Computed values

MoC (P63/mmc), (10-10) surface, 10.0 Å film; PBEsol; surface energy 2.50 J/m2
orthorhombic AgInS2, (100)-oriented surface, t_film = 10.5 Å; PW91 (remark: doubtful: it includes the strain energy of another functional's geometry); surface energy 0.34 J/m2
GaAlNP (P3m1, No. 156), (11-20)-oriented surface, t_film = 7.0 Å; PBEsol; surface energy 0.46 J/m2
PdBiSb (P-1), (010) surface, 10.9 Å film; PBE; surface energy 0.35 J/m2
SrZnAlSi2 (P3m1, No. 156), (11-20)-oriented surface, t_film = 4.2 Å; PBE+D4; surface energy 0.97 J/m2
HfTiSi4 (Amm2, No. 38), (010)-oriented surface, t_film = 7.2 Å; RPBE (remark: doubtful: it includes the strain energy of another functional's geometry); surface energy 1.75 J/m2
LiScS2 (R-3m, No. 166), (11-20)-oriented surface, t_film = 3.7 Å; PET-OMat-S+D3(BJ) (machine-learned potential); surface energy 0.94 J/m2
CeZnSbO (P4/nmm, No. 129), (100)-oriented surface, t_film = 8.2 Å; PBEsol; surface energy 0.80 J/m2
rock salt YbS (Fm-3m, No. 225), (001)-oriented surface, t_film = 17.0 Å; PBE+D3(BJ) (remark: doubtful: it includes the strain energy of another functional's geometry); surface energy 0.83 J/m2
Zr3C2N (P-31m, No. 162), (10-10)-oriented surface, t_film = 9.7 Å; PBEsol; surface energy 2.93 J/m2
Au, (111)-oriented surface, t_film = 11.8 Å; PET-OMat-S (machine-learned potential); surface energy 0.63 J/m2; vs experiment: Au (fcc, Fm-3m): mean surface energy 1.4 J/m²
NaCl-type YBi, (001)-oriented surface, t_film = 6.3 Å; PBE; surface energy 0.46 J/m2
V2Cl (C222, No. 21), (001)-oriented surface, t_film = 11.5 Å; r2SCAN+rVV10 (remark: doubtful: it includes the strain energy of another functional's geometry); surface energy 4.48 J/m2
PdNi2 (P-3m1), (11-20) surface, 5.2 Å film; PBEsol; surface energy 2.21 J/m2
In3P2As (I4/mmm, No. 139), (100)-oriented surface, t_film = 5.9 Å; PET-MAD-S 1.6 (machine-learned potential); surface energy 0.75 J/m2
CoCu2Ti (P4mm, No. 99), (110)-oriented surface, t_film = 4.3 Å; PBE (remark: doubtful: it includes the strain energy of another functional's geometry); surface energy 1.80 J/m2
GeSiO4 (C222_1, No. 20), (110)-oriented surface, t_film = 5.1 Å; PET-OMat-S (machine-learned potential); surface energy 0.57 J/m2
MnSe2 (Pa-3, No. 205), (001)-oriented surface, t_film = 11.6 Å; MACE-MPA-0 (machine-learned potential) (remark: not the ground state); surface energy 0.36 J/m2
MnFePdNi (P4mm, No. 99), (110)-oriented surface, t_film = 7.6 Å; PBEsol; surface energy 2.07 J/m2
VReSi4 (C2/m), (100) surface, 11.5 Å film; PBEsol; surface energy 2.68 J/m2
CaCd2C3N6 (C2/m), (010) surface, 16.0 Å film; PBEsol; surface energy 0.47 J/m2
AgIn (C2/m), (100) surface, 7.3 Å film; PBE; surface energy 0.46 J/m2
AlGaP2 (P3m1, No. 156), (11-20)-oriented surface, t_film = 5.8 Å; PBEsol (remark: doubtful: it includes the strain energy of another functional's geometry); surface energy 0.92 J/m2
PbCdS2 (R-3m, No. 166), (10-10)-oriented surface, t_film = 3.5 Å; PBE+D3(BJ) (remark: doubtful: it includes the strain energy of another functional's geometry); surface energy 0.66 J/m2
In2GaP3 (P3m1), (11-20) surface, 4.1 Å film; PBEsol; surface energy 0.57 J/m2
L10 FeNi (P4/mmm, No. 123), (110)-oriented surface, t_film = 7.0 Å; PBEsol; surface energy 2.79 J/m2
body-centered cubic Li, (110)-oriented surface, t_film = 4.9 Å; MEAM (force field); surface energy 0.37 J/m2
hexagonal MnSb, (10-10)-oriented surface, t_film = 3.5 Å; PBEsol (remark: doubtful: it includes the strain energy of another functional's geometry); surface energy 0.97 J/m2
RuB2 (Pmmn, No. 59), (100)-oriented surface, t_film = 8.6 Å; optB88-vdW (remark: doubtful: it includes the strain energy of another functional's geometry); surface energy 2.75 J/m2
ScGaAlN3 (I4mm), (110) surface, 4.3 Å film; CHGNet 0.3.0 (machine-learned potential); surface energy 0.41 J/m2
LiCoAs (P4/nmm, No. 129), (100)-oriented surface, t_film = 3.8 Å; MACE-MPA-0 (machine-learned potential); surface energy 1.15 J/m2
orthorhombic NiGe (Pnma), (001) surface, 11.5 Å film; LDA (remark: doubtful: it includes the strain energy of another functional's geometry); surface energy 1.92 J/m2